hybrid DFT (HSE06) run on Al1 Nb1 O5 Sr1 (C2/c) finished: mean distance from Sr to its 7 nearest neighbours = 2.582 Å